DFT results

Formula; Space group; Case; expt.; Theory; Remark; E_surf [J/m2]
fcc Yb; -; (001) surface plane, film 21.5 angstroms in thickness; -; r2SCAN meta-GGA; -; 0.50
Li2NbBiO6; R-3; (11-20) surface, 5.2 Å film; -; DFT (PBE); doubtful: it includes the strain energy of another functional's geometry; 0.74
InGaNAs; P3m1; (11-20) surface, 3.6 Å film; -; RPBE; doubtful: it includes the strain energy of another functional's geometry; -0.16
In3Ga2P3As2; No. 160; (11-20) surface plane, film 4.1 angstroms in thickness; -; DFT (PBEsol); -; 0.52
WZ InAs; -; (11-20) surface plane, film 8.7 angstroms in thickness; InAs (F-43m): surface energy = 0.43 J/m² (single crystal, (110) face, indentation); SevenNet-l3i5 (machine-learned potential); -; 0.41
vacancy-ordered double perovskite Rb2WCl6; -; (111) surface plane, film 5.7 angstroms in thickness; -; PET-OMAD-S (machine-learned potential); -; 0.08
Al2NP; P3m1; (11-20) surface, 8.7 Å film; -; MACE-MPA-0 (machine-learned potential); -; 0.59
PdNiGe; No. 129; (100) surface plane, film 9.1 angstroms in thickness; -; PET-OMAD-S (machine-learned potential); -; 1.68
Co2AgCu; No. 8; (010) surface plane, film 7.7 angstroms in thickness; -; EAM (force field); -; 1.61
PtGe2; No. 58; (001) surface plane, film 11.7 angstroms in thickness; -; DFT (PBEsol); -; 1.20
SnS2; No. 227; (001) surface plane, film 5.2 angstroms in thickness; -; PBE+D3; doubtful: it includes the strain energy of another functional's geometry; 0.44
TiTaGe2; No. 38; (010) surface plane, film 6.1 angstroms in thickness; -; DFT (PBE); -; 1.59
TeSe; No. 5; (100) surface plane, film 22.3 angstroms in thickness; -; DFT (PBEsol); -; 0.51
VPtNi; No. 44; (010) surface plane, film 9.1 angstroms in thickness; -; DFT (PBEsol); doubtful: it includes the strain energy of another functional's geometry; 3.10
Pt3Ag2; No. 12; (001) surface plane, film 13.5 angstroms in thickness; -; PET-MAD-S 1.6 (machine-learned potential); -; 1.34
diaspore (HAlO2); No. 62; (010) surface plane, film 5.7 angstroms in thickness; HAlO2 (boehmite, Cmcm): mean surface energy = 0.5 J/m²; WC; doubtful: it includes the strain energy of another functional's geometry; 1.89